DFT results

At the r2SCAN level, a (112̄0)-oriented surface of As₂AuBa₂Cu [P6̄m2] (4.4 Å film) shows an average nearest-neighbor distance of 2.626 Å, a vertical distance between the film's topmost and bottommost nuclei of 2.586 Å and a shortest interatomic distance d_min of 2.288 Å.

At the r2SCAN level, a (010)-oriented surface of CoV₅ [Cmmm] (12.2 Å film) shows an average nearest-neighbor distance of 2.464 Å, a vertical distance between the film's topmost and bottommost nuclei of 10.11 Å and a shortest interatomic distance d_min of 2.416 Å.

According to HSE06, the (11-20) surface of Cd2Zn3STe4 [R3m] (6.5 Å film) has an average nearest-neighbor distance of 2.561 Å, a vertical distance between the film's topmost and bottommost nuclei of 5.072 Å and a shortest interatomic distance d_min of 2.278 Å.

According to HSE06, a (112̄0)-oriented surface of CdSTe₂Zn₂ [P3m1] (6.4 Å film) has an average nearest-neighbor distance of 2.485 Å, a vertical distance between the film's topmost and bottommost nuclei of 4.713 Å and a shortest interatomic distance d_min of 2.261 Å.

According to r2SCAN, the (001) surface of Rb2CuCl2Br2 [Cmce] (7.1 Å film) has an average nearest-neighbor distance of 2.606 Å, a vertical distance between the film's topmost and bottommost nuclei of 6.545 Å and a shortest interatomic distance d_min of 2.224 Å.

According to r2SCAN, a (110)-oriented surface of CoNi₂Sn₄ [C2/m] (7.6 Å film) has an average nearest-neighbor distance of 2.504 Å, a vertical distance between the film's topmost and bottommost nuclei of 6.784 Å and a shortest interatomic distance d_min of 2.464 Å.

According to r2SCAN, the (101) surface of TiNb [P4/nmm] (11.6 Å film) has an average nearest-neighbor distance of 2.717 Å, a vertical distance between the film's topmost and bottommost nuclei of 10.45 Å and a shortest interatomic distance d_min of 2.602 Å.

According to PBEsol, a (100)-oriented surface of AgCuSn [I4/mmm] (8.2 Å film) has an average nearest-neighbor distance of 2.626 Å, a vertical distance between the film's topmost and bottommost nuclei of 7.249 Å and a shortest interatomic distance d_min of 2.576 Å.

According to PBEsol, the (100) surface of MnCoGa [I4mm] (5.9 Å film) has an average nearest-neighbor distance of 2.394 Å, a vertical distance between the film's topmost and bottommost nuclei of 4.498 Å and a shortest interatomic distance d_min of 2.317 Å.

At the HSE06 level, a (001)-oriented surface of CaCO₃ (calcium carbonate) [P1̄] (6.2 Å film) shows an average nearest-neighbor distance of 1.480 Å, a vertical distance between the film's topmost and bottommost nuclei of 4.125 Å and a shortest interatomic distance d_min of 1.275 Å.

According to r2SCAN, a (112̄0)-oriented surface of AsC₂Hf₄Sb [P6̄m2] (5.1 Å film) has an average nearest-neighbor distance of 2.340 Å, a vertical distance between the film's topmost and bottommost nuclei of 4.158 Å and a shortest interatomic distance d_min of 2.150 Å.

According to PBEsol, a (110)-oriented surface of Ag₂GeHgS₂Te₂ [Fmm2] (9.0 Å film) has an average nearest-neighbor distance of 2.429 Å, a vertical distance between the film's topmost and bottommost nuclei of 9.793 Å and a shortest interatomic distance d_min of 2.213 Å.

According to r2SCAN, a (100)-oriented surface of Mo₈NbW₂ [C2/m] (11.2 Å film) has an average nearest-neighbor distance of 2.584 Å, a vertical distance between the film's topmost and bottommost nuclei of 10.31 Å and a shortest interatomic distance d_min of 2.416 Å.

According to PBEsol, a (101̄0)-oriented surface of Au₂U [P6/mmm] (12.4 Å film) (remark: not the ground state) has an average nearest-neighbor distance of 2.823 Å, a vertical distance between the film's topmost and bottommost nuclei of 11.08 Å and a shortest interatomic distance d_min of 2.758 Å.

At the r2SCAN level, the (001) surface of TaNb2W8 [C2/m] (20.6 Å film) shows an average nearest-neighbor distance of 2.716 Å, a vertical distance between the film's topmost and bottommost nuclei of 19.63 Å and a shortest interatomic distance d_min of 2.566 Å.

According to PBEsol, a (100)-oriented surface of BiCsMg [P4/nmm] (10.0 Å film) has an average nearest-neighbor distance of 3.191 Å, a vertical distance between the film's topmost and bottommost nuclei of 8.060 Å and a shortest interatomic distance d_min of 2.856 Å.